| Formula | Space group | Method | C11 [GPa] | C12 [GPa] | C13 [GPa] | C22 [GPa] | C23 [GPa] | C33 [GPa] |
|---|---|---|---|---|---|---|---|---|
| Ti4CoNiP2 | Pm | DFT-r2SCAN | 335 | 122 | 102 | 269 | 148 | 241 |